* C₅H₉Cl₄Hg₂NO₂ (space group P1, no. 1): SevenNet-0+D3(BJ) (machine-learned potential) formation energy -0.54 eV atom⁻¹